YSc2Ga3N6 in Cm by PET-OMat-S+D3(BJ) (machine-learned potential) => lowest optical-branch frequency at the BZ center (negative for an imaginary mode) -149.8 1/cm
monoclinic SnSi11 in #8 by PET-OMat-S (machine-learned potential) => compression modulus 80 GPa